PBE+D3(BJ) run on WSTe in #187, Sb on the Te site (Sb_Te), 1 in 8 (remark: doubtful) finished: substitution energy = 0.8 eV
rigid-ion Morse (force field) run on GeSnO4 in Cmmm finished: volume = 11 Å³/atom
rev-vdW-DF2 run on zirconium triselenide (ZrSe3) in #11 finished: density of states within about 0.4 eV of the Fermi level = 0.122 states/eV per atom
PBEsol run on TiNbCN in R3m, neutral Nb-on-Ti antisite, 28-atom cell finished: density of states within about 0.4 eV of the Fermi level = 0.340 states/eV per atom
PBE+D3 run on LaCuSb2 in P4/nmm, (100) surface, 6.6 Å film finished: surface energy = 1.1 J/m2
PBE run on Al3As2PO12 in #5 (remark: doubtful: it includes the strain energy of another functional's geometry) finished: energy of formation = -2.1 eV/atom
HSE06+D3(BJ) run on CsI in Fm-3m, (001) surface, 7.8 Å film finished: electron affinity = 1.3 eV; vs lab value: CsI (Pm-3m): electron affinity 0.1 eV
r2SCAN run on ordered GeS0.5Se0.5 in #11, sheet, 2 layers finished: electron affinity = 3.5 eV
HSE06+D3(BJ)-ATM run on In3Al3AsSb5 in Pmm2, Ga substituting for In (site 3 of 3), 1 in 6 finished: calculated widest gap near the Fermi level = 1.001 eV, calculated gap between filled and empty levels = 1.001 eV
PBEsol run on 2H-SiC in P63mc, Sb substituting for Si, under -0.75% of biaxial strain in the (0001) plane, 5.56% Sb finished: lattice constant a = 3.052 Å, lattice constant c = 5.135 Å, mean distance from the doped site to its 4 nearest neighbours = 2.055 Å, change in volume per atom = 1.260 %
LDA run on ordered In0.75Ga0.25N in #156, neutral N vacancy (V_N) (site 4 of 4), 32-atom cell, from the pure elements (remark: doubtful: it includes the strain energy of another functional's geometry) finished: defect formation energy = 1.9 eV
MACE-MPA-0 (machine-learned potential) run on ordered Ge1.5Si1.5N4 in #174, neutral Ge on the Si site (Ge_Si), 28-atom cell, from the pure elements finished: defect formation energy = 2.5 eV
LDA run on (010)-oriented CoPtAl2 surface in #26, 15.5 Å film finished: density of states within about 0.2 eV of the Fermi level = 0.704 states/eV per atom
PBE run on WMo in Cmmm, (010) surface, 6.7 Å film finished: work function = 4.7 eV
HSE06@PBE run on tantalum(V) oxide (Ta2O5) in #55 finished: calculated widest gap near the Fermi level = 4.760 eV, calculated gap between filled and empty levels = 4.760 eV; vs lab value: Ta2O5 (phase not stated): band gap 4.0 eV (n-type)
PBE run on InSbTe3, sheet (remark: doubtful: the average over energy may be far from the value at the Fermi level itself, and can even change the other way) finished: density of states within about 0.4 eV of the Fermi level = 0.162 states/eV per atom